DFT results

[r2SCAN+SOC] Ga4Ba (#139), (100) surface, t_film = 13.6 Å: surface energy σ = 0.76 J m-2
[PBEsol] BaMgAuZn (R3m), neutral Mg-on-Au antisite, 32-atom cell: density of states within about 0.4 eV of the Fermi energy = 0.605 states/eV per atom